First-principles data

MACE-MPA-0 (machine-learned potential) run on orthorhombic NbVN2 (space group Pmm2), uniaxially strained by -1.5% along [100] finished: volume per atom = 9.8 Å³/atom
SCAN run on monoclinic Ge2SeSO6 (space group Pm) finished: CBM effective mass = 0.74 m0